With sX-LDA, we obtain for Ag2CO3 (P21/m) a calculated smallest direct gap of 2.744 eV.

With HSEsol, we obtain for Rb2SeI6 (Fm-3m) a mean electron effective mass of 0.22 electron masses.